Relaxed structures from a DFT study of Bi on Al's site in YAl3N4 (Cm)

They can include metastable forms and reference structures, such as a clean host or a free molecule. Learned potentials proposed many of the starting structures, and made any amorphous part.

A periodic cell (Al26BiN36Y9, charge -2), relaxed in DD-RSH-CAM with forces of up to 0.21 eV/Å left:
72
Lattice="0 -9.8123 0 9.1326 0 5.0285 -8.6343 -4.9061 5.0669" pbc="T T T"
Y 0.001 -9.813 0.072
N 0.149 -8.113 1.335
N 0.131 -4.907 1.282
N 0.148 -1.702 1.33
Al 1.89 -8.082 2.047
Al 1.841 -4.904 2.032
Al 1.885 -1.725 2.047
Al -1.464 -8.11 2.274
Al -1.463 -1.706 2.273
Al -1.349 -4.907 2.413
N -1.906 -9.814 2.818
N 4.695 -8.182 3.395
N -1.252 -6.551 3.403
N -1.254 -3.262 3.405
N 4.692 -1.632 3.398
N 4.694 -4.907 3.455
N 1.531 -7.814 3.845
N 1.511 -1.971 3.846
N 1.205 -4.897 3.886
N 7.209 -9.812 3.982
N 7.148 -6.562 4.004
N -4.578 -6.513 3.983
N -4.579 -3.298 3.979
N 7.145 -3.249 4.002
N -4.532 -9.812 4.123
Al 6.281 -8.163 4.448
Al 0.389 -6.498 4.369
Al 0.387 -3.302 4.373
Al 6.279 -1.648 4.449
Al -5.424 -11.439 4.525
Al -5.424 -8.185 4.528
Al -5.507 -4.906 4.498
Al 6.287 -4.906 4.499
Bi 0.726 -9.796 4.807
Y -2.488 -9.813 4.958
Y 3.109 -4.913 4.977
Y -2.671 -13.072 5.075
Y 3.313 -11.392 5.149
Y -2.667 -6.556 5.076
Y 3.323 -8.235 5.153
N -2.537 -11.407 6.392
N -2.539 -8.219 6.393
N 5.933 -8.008 6.353
N 3.321 -6.488 6.386
N -2.558 -4.908 6.405
N 3.319 -3.33 6.378
N 5.934 -1.806 6.354
N -5.773 -11.419 6.494
N -5.775 -8.202 6.498
N -5.836 -4.904 6.512
N 6.016 -4.907 6.507
N 0.092 -13.067 6.571
N 3.601 -9.816 6.595
N 0.093 -6.555 6.571
Al 5.027 -6.49 7.109
Al 5.026 -3.323 7.105
N 0.133 -9.813 7.247
Al 5.348 -9.814 7.236
Al -0.865 -4.906 7.183
Al -0.899 -11.432 7.268
Al -0.9 -8.193 7.267
Al -4.033 -11.428 7.5
Al -4.034 -8.199 7.501
Al 1.899 -6.532 7.535
Al -4.068 -4.908 7.499
Al 1.9 -3.286 7.532
Al 2.056 -9.815 7.65
N 2.13 -11.505 8.549
N 1.988 -4.907 8.542
N 2.13 -8.126 8.551
Y 0.513 -11.431 10.005
Y 0.51 -8.195 10.004

A periodic cell (Al26BiN36Y9, charge -3, net moment 1 μB), relaxed in DD-RSH-CAM with forces of up to 0.12 eV/Å left:
72
Lattice="0 -9.8123 0 9.1326 0 5.0285 -8.6343 -4.9061 5.0669" pbc="T T T"
Y 0.024 -0.057 0.101
N 0.134 -4.957 1.156
N 0.184 -8.086 1.338
N 0.215 -1.843 1.416
Al 2.081 -4.888 1.751
Al 2.132 -1.623 1.944
Al 2.042 -8.12 1.969
Al -1.555 -8.142 2.174
Al -1.566 -4.919 2.163
Al -1.622 -1.686 2.158
N -1.891 -9.821 2.786
Al 0.43 -3.184 3.043
N -1.387 -3.301 3.101
N -1.359 -6.514 3.154
Al 0.449 -6.426 3.152
N 1.226 -4.792 3.433
N 4.682 -1.613 3.388
N 4.635 -8.187 3.455
N 4.521 -4.884 3.485
N 1.633 -7.622 3.674
N 1.663 -2.009 3.676
N -4.416 -6.502 4.03
N -4.368 -3.292 4.046
N -4.437 -9.802 4.097
N 6.959 -3.299 4.15
N 6.955 -6.507 4.156
N 7.055 -9.804 4.288
Al -5.27 -11.453 4.525
Al -5.281 -8.161 4.524
Al 6.187 -1.654 4.53
Al 6.154 -8.143 4.575
Al -5.315 -4.882 4.567
Al 6.087 -4.906 4.574
Bi 0.586 -10.284 4.95
Y -2.424 -9.82 4.986
Y 2.814 -4.935 4.951
Y 3.111 -8.215 5.133
Y -2.456 -6.514 5.076
Y -2.363 -3.221 5.096
Y 3.311 -11.457 5.196
N -5.652 -11.429 6.401
N -5.625 -8.157 6.416
N -2.462 -8.191 6.407
N 5.821 -8.023 6.435
N 3.206 -6.484 6.417
N 3.223 -3.397 6.428
N 5.767 -1.787 6.388
N -2.55 -11.398 6.466
N -5.685 -4.872 6.502
N -2.425 -4.873 6.467
N 5.835 -4.917 6.49
N 3.521 -9.806 6.555
Al 4.926 -6.496 7.124
Al 4.945 -3.35 7.149
Al 5.268 -9.787 7.238
N 0.051 -13.053 7.486
Al -0.974 -11.414 7.465
Al -3.98 -8.18 7.53
Al -0.94 -8.175 7.471
N 0.064 -6.545 7.473
Al -3.967 -4.877 7.54
Al -4.046 -11.439 7.559
N 0.129 -9.789 7.588
Al -0.892 -4.891 7.577
Al 1.927 -13.113 7.731
Al 2.105 -9.825 7.742
Al 1.937 -6.515 7.748
N 2.288 -11.486 8.631
N 2.273 -8.153 8.648
N 2.184 -4.903 8.755
Y 0.475 -11.496 9.829
Y 0.474 -8.228 9.847

A periodic cell (Al26BiN36Y9, charge -4), relaxed in DD-RSH-CAM with forces of up to 0.10 eV/Å left:
72
Lattice="0 -9.8123 0 9.1326 0 5.0285 -8.6343 -4.9061 5.0669" pbc="T T T"
Y -0.008 -0.058 0.053
N 0.125 -5.029 1.165
N 0.181 -8.108 1.338
N 0.191 -1.85 1.359
Al 2.089 -4.855 1.747
Al 2.035 -8.076 1.949
Al 2.123 -1.589 1.884
Al -1.59 -4.915 2.149
Al -1.65 -1.691 2.122
Al -1.549 -8.156 2.183
N -1.918 -9.84 2.768
Al 0.431 -6.326 3.047
N -1.366 -6.505 3.147
N -1.398 -3.294 3.068
Al 0.424 -3.087 3.054
N 1.211 -4.692 3.418
N 4.655 -1.621 3.377
N 4.602 -8.208 3.461
N 4.493 -4.891 3.472
N 1.717 -7.396 3.612
N 1.677 -1.906 3.596
N -4.419 -6.515 4.023
N -4.368 -3.299 4.029
N -4.438 -9.807 4.072
N 6.908 -6.529 4.171
N 6.917 -3.311 4.165
N 6.993 -9.835 4.302
Al -5.271 -11.451 4.501
Al -5.288 -8.178 4.5
Al 6.135 -1.675 4.539
Al 6.111 -8.163 4.59
Al -5.312 -4.884 4.554
Al 6.055 -4.922 4.572
Y 2.777 -5.018 4.912
Y -2.417 -9.831 4.986
Bi 0.512 -10.42 5.124
Y 3.003 -8.253 5.092
Y -2.454 -6.531 5.072
Y -2.353 -3.217 5.081
Y 3.249 -11.497 5.195
N -5.648 -11.402 6.361
N -2.484 -8.205 6.414
N -5.626 -8.141 6.384
N 5.822 -8.03 6.448
N 3.184 -6.548 6.411
N 3.194 -3.467 6.405
N 5.729 -1.81 6.389
N -2.582 -11.418 6.476
N 3.51 -9.816 6.526
N -2.433 -4.879 6.456
N 5.809 -4.937 6.487
N -5.682 -4.842 6.475
Al 4.905 -6.523 7.114
Al 4.916 -3.374 7.134
Al 5.252 -9.793 7.219
Al -1.002 -11.448 7.48
Al -4.006 -8.18 7.523
Al -0.969 -8.202 7.488
N 0.043 -6.566 7.513
Al -3.986 -4.886 7.536
N 0.031 -13.106 7.632
Al -4.082 -11.454 7.557
Al -0.936 -4.919 7.604
Al 2.078 -9.867 7.701
N 0.088 -9.799 7.712
Al 1.916 -3.336 7.723
Al 1.928 -6.553 7.754
N 2.289 -11.517 8.61
N 2.257 -8.193 8.642
N 2.192 -4.941 8.748
Y 0.455 -11.545 9.792
Y 0.451 -8.292 9.838
